DFT results

[r2SCAN] Ge1 Mn3 Sn2 (space group P6/mmm, no. 191), no spin: a = 5.024 angstrom, c-axis lattice parameter = 4.514 angstrom, ρ = 7.992 g/cm^3, ⟨dNN⟩ = 2.569 angstrom
[r2SCAN] Al1 Fe5 Si4 (space group P4/mmm, no. 123): a = 2.745 angstrom, c-axis lattice parameter = 13.77 angstrom, ρ = 6.700 g/cm^3, ⟨dNN⟩ = 2.347 angstrom
[r2SCAN] Cu8 Ge1 Sn1 (space group P422, no. 89), +0.5% uniaxial strain along [110]: a = 4.891 angstrom, c-axis lattice parameter = 5.885 angstrom, ρ = 8.252 g/cm^3, ⟨dNN⟩ = 2.431 angstrom, smallest first-neighbour distance of copper = 2.387 angstrom, longest Cu bond length in the first coordination shell = 2.761 angstrom
[r2SCAN] Cl10 K1 Li1 Sn4 (space group I422, no. 97), at 4.5 GPa: a = 7.486 angstrom, c-axis lattice parameter = 13.04 angstrom, ρ = 3.979 g/cm^3, ⟨dNN⟩ = 2.708 angstrom, smallest first-neighbour distance of chlorine = 2.640 angstrom, longest Cl bond length in the first coordination shell = 3.483 angstrom
[r2SCAN] Co1 Ge4 Ni3 Zr4 (space group I-42m, no. 121): a = 5.408 angstrom, c-axis lattice parameter = 12.89 angstrom, ρ = 7.846 g/cm^3, ⟨dNN⟩ = 2.545 angstrom
[PBEsol] Cu1 Gd2 O4 (space group I4/mmm, no. 139): a = 3.858 angstrom, c-axis lattice parameter = 11.78 angstrom, ρ = 8.370 g/cm^3, ⟨dNN⟩ = 2.118 angstrom, smallest first-neighbour distance of copper = 1.929 angstrom, longest Cu bond length in the first coordination shell = 1.929 angstrom; vs expt.: a = 3.89, c = 11.85 Å (tetragonal)
[r2SCAN] SrCaIrAuIn4 (space group P1), +1% biaxial strain in the (001) plane: a = 5.923 angstrom, lattice constant b = 8.718 angstrom, c-axis lattice parameter = 9.017 angstrom, ρ = 8.380 g/cm^3, ⟨dNN⟩ = 2.850 angstrom, smallest first-neighbour distance of strontium = 3.084 angstrom
[r2SCAN] Ir3NiSi2 (space group P-4m2): a = 3.920 angstrom, c-axis lattice parameter = 5.559 angstrom, ρ = 13.44 g/cm^3, ⟨dNN⟩ = 2.401 angstrom
[r2SCAN+rVV10] In2 Se3 Zr1 (space group P21/m, no. 11), +2.4% biaxial strain in the (010) plane: a = 8.348 angstrom, lattice constant b = 3.840 angstrom, c-axis lattice parameter = 10.70 angstrom, ρ = 5.454 g/cm^3, ⟨dNN⟩ = 2.774 angstrom, smallest first-neighbour distance of indium = 2.951 angstrom
[r2SCAN] Cd3 Te8 Zn5 (space group R3m, no. 160), at 4.5 GPa: a = 4.304 angstrom, c-axis lattice parameter = 85.41 angstrom, ρ = 6.126 g/cm^3, ⟨dNN⟩ = 2.621 angstrom, smallest first-neighbour distance of tellurium = 2.576 angstrom, longest Te bond length in the first coordination shell = 2.742 angstrom
[HSE06] Pb5 Se1 Te5 Zn1 (space group P3m1, no. 156): a = 4.463 angstrom, c-axis lattice parameter = 22.72 angstrom, ρ = 7.704 g/cm^3, ⟨dNN⟩ = 3.015 angstrom
[r2SCAN] Ni2 Si6 Ti1 (space group P-3m1, no. 164): a = 3.695 angstrom, c-axis lattice parameter = 10.70 angstrom, ρ = 4.379 g/cm^3, ⟨dNN⟩ = 2.340 angstrom
[r2SCAN+rVV10] O8 S2 Sn1 (space group C2/m, no. 12), at 1 GPa: a = 9.560 angstrom, lattice constant b = 6.075 angstrom, c-axis lattice parameter = 4.717 angstrom, ρ = 3.845 g/cm^3, ⟨dNN⟩ = 1.526 angstrom, smallest first-neighbour distance of oxygen = 1.415 angstrom
[r2SCAN] Cd1 Mg2 O4 Zn1 (space group P3m1, no. 156), +1.2% biaxial strain in the (0001) plane: a = 3.365 angstrom, c-axis lattice parameter = 10.61 angstrom, ρ = 4.636 g/cm^3, ⟨dNN⟩ = 1.995 angstrom, smallest first-neighbour distance of zinc = 1.968 angstrom, longest Zn bond length in the first coordination shell = 2.014 angstrom
[r2SCAN] C1 Hf2 N3 Zr2 (space group P3m1, no. 156), +1.5% biaxial strain in the (0001) plane: a = 3.231 angstrom, c-axis lattice parameter = 10.92 angstrom, ρ = 9.983 g/cm^3, ⟨dNN⟩ = 2.288 angstrom, smallest first-neighbour distance of zirconium = 2.291 angstrom, longest Zr bond length in the first coordination shell = 2.365 angstrom
[PBEsol] Cs1 Eu1 Te2 (space group P63/mmc, no. 194), -2.4% uniaxial strain along [0001]: a = 4.647 angstrom, c-axis lattice parameter = 17.03 angstrom, ρ = 5.631 g/cm^3, ⟨dNN⟩ = 3.296 angstrom, smallest first-neighbour distance of cesium = 3.747 angstrom, longest Cs bond length in the first coordination shell = 3.747 angstrom